Computed values

Calculations on a tellurium-on-oxygen substitution in monoclinic zirconium oxide (P21/c) (charge -1, spin 1/2, on the O site with 3 Zr at a mean 2.09 Å, about C1 symmetry, nucleus: Zr with 7 O at 2.06 to 2.26 Å, 3.22 Å from the atom with the most spin) with PBEsol on HSE06 geometries (remark: hardly checked against measurements for such a metal; much of the isotropic part may be the PAW potential's error; the isotropic part is numerically unsure by about 3 MHz; the orbital term is left out, and may be large; the isotropic part lacks core polarization) yield a ⁹¹Zr Fermi contact term A_iso of 8.68 MHz.